First-principles data

Within DFT (r2SCAN), an Ir-for-Ni substitution in MnP-type nickel monosilicide in Pnma, orthorhombic (remark: not checked against measurements) is found to have a relaxation volume ΔV_rel of 6.2 Å³, a strain derivative of the formation energy under tensile biaxial strain in the (001) plane of -47 meV/% and a strain derivative of the defect formation energy under uniaxial tension along [100] of -27 meV/%.
H_i migration in elemental silver in Fm-3m, cubic (at the top of the highest barrier on the 3D diffusion pathway, 3 Ag neighboring H) was studied in DFT (r2SCAN) (remark: rough, from a coarse k-mesh), where its relaxation volume ΔV_rel equals 2.6 Å³.
The complex formed by a N-for-O substitution and a vacancy on the O sublattice in theta-aluminium oxide (ground-state structure at each charge state q) was studied in DFT (r2SCAN) (remark: not checked against measurements), where its relaxation volume in charge state +1 with the Fermi level at the valence band maximum equals 3.3 Å³, its defect relaxation volume in charge state +1 at E_F = E_CBM equals 10.5 Å³, its sensitivity of the defect formation energy to biaxial tensile strain in the (001) plane, charge state +1, electron chemical potential at the VBM equals 0 meV/% and its dE_f/dε (uniaxial stress ∥ [100], tensile ε > 0, q = +1, E_F = E_VBM) equals -3 meV/%.
The complex formed by a Si-for-Hf substitution and a vacancy on the O sublattice in monoclinic hafnium dioxide (ground-state structure at each charge state q) was studied in hybrid DFT (HSE06) (remark: not checked against measurements), where its defect relaxation volume for q = 0 equals 2.2 Å³, its slope of the defect formation energy versus biaxial strain in the (001) plane (tensile positive) for charge state 0 equals 21 meV/% and its strain derivative of the defect formation energy under uniaxial tension along [100], charge state 0 equals 13 meV/%.